First-principles data

At the r2SCAN meta-GGA level, ThCu2 (P6/mmm, no. 191) shows a shear elastic modulus of 31 GPa and a tensile modulus of 84 GPa.
At the r2SCAN meta-GGA level, Cu3AsS4 (P-43m, no. 215) shows a shear elastic modulus of 31 GPa and a tensile modulus of 83 GPa. In experiments on Cu3AsS4 (phase not stated), the shear modulus is 47.5 GPa (298 K, ultrasound) and the Young's modulus is 132 GPa (298 K).
According to r2SCAN+U, Cd2VO3(PO4) (P2_1/m, no. 11) has a shear elastic modulus of 36 GPa and a tensile modulus of 97 GPa.
According to r2SCAN+rVV10, LaThS3 (R3c, no. 161) has a shear elastic modulus of 14 GPa and a tensile modulus of 39 GPa.
At the r2SCAN meta-GGA level, RbIn2SbO6 (R-3, no. 148) shows a shear elastic modulus of 27 GPa and a tensile modulus of 69 GPa.
According to DFT (PBE), Pd4Ge (I4/m) has a shear elastic modulus of 37.2 GPa and a tensile modulus of 103 GPa.
At the r2SCAN meta-GGA level, HfFeCo (Imma, no. 74) shows a shear elastic modulus of 79 GPa and a tensile modulus of 204 GPa.
At the r2SCAN meta-GGA level, Ba3Sc4O9 (I4/mmm, no. 139) shows a shear elastic modulus of 52 GPa and a tensile modulus of 131 GPa.
According to r2SCAN meta-GGA, TaNiSi (Pnma, no. 62) has a shear elastic modulus of 107.9 GPa and a tensile modulus of 281 GPa.
According to r2SCAN+rVV10, Ag2CdSe2 (P-3m1) has a shear elastic modulus of 16 GPa and a tensile modulus of 44.7 GPa.
According to r2SCAN meta-GGA, Ba2PdPt2B2 (Cmcm, no. 63) has a shear elastic modulus of 42 GPa and a tensile modulus of 112 GPa.
At the r2SCAN+rVV10 level, P8Cl (C2/m, no. 12) shows a shear elastic modulus of 20 GPa and a tensile modulus of 49.1 GPa.
According to r2SCAN meta-GGA, LiVIr2 (Fm-3m, no. 225) has a shear elastic modulus of 130 GPa and a tensile modulus of 332 GPa.
According to r2SCAN meta-GGA, AgGaO2 (Pna2_1, no. 33) has a shear elastic modulus of 16 GPa and a tensile modulus of 45 GPa.
According to r2SCAN meta-GGA, CaCo4As3 (P4/mmm, no. 123) has a shear elastic modulus of 54 GPa and a tensile modulus of 139 GPa.
At the r2SCAN meta-GGA level, ordered YMg1.5Zn1.5 (R3m, no. 160) shows a shear elastic modulus of 36 GPa and a tensile modulus of 90 GPa. As measured, YMg1.5Zn1.5 (W phase, Fm-3m) has a Young's modulus of 56 GPa (phase within cast Mg-Zn-Y-Mn alloy, 5 mN load, nanoindentation).
At the r2SCAN meta-GGA level, LaPtAl3 (I4mm, no. 107) shows a shear elastic modulus of 49 GPa and a tensile modulus of 126 GPa.
At the r2SCAN+rVV10 level, ordered CuI0.5Cl0.5 (P-4m2, no. 115) shows a shear elastic modulus of 12 GPa and a tensile modulus of 34 GPa.
According to r2SCAN+rVV10, Tl4InS3 (I4/m, no. 87) has a shear elastic modulus of 10 GPa and a tensile modulus of 27 GPa.
At the r2SCAN meta-GGA level, KNi4Be2As2 (I4/mmm, no. 139) shows a shear elastic modulus of 36 GPa and a tensile modulus of 93 GPa.
According to r2SCAN meta-GGA, LiRhF6 (R-3) has a shear elastic modulus of 18 GPa and a tensile modulus of 43 GPa.
At the r2SCAN meta-GGA level, ZrTi2Sn (P4_2/mmc, no. 131) shows a shear elastic modulus of 51 GPa and a tensile modulus of 131 GPa.
At the r2SCAN+rVV10 level, AcRu2As2 (I4/mmm, no. 139) shows a shear elastic modulus of 56.9 GPa and a tensile modulus of 147 GPa.
According to r2SCAN+rVV10, LiUF6 (R-3, no. 148) has a shear elastic modulus of 21 GPa and a tensile modulus of 48 GPa.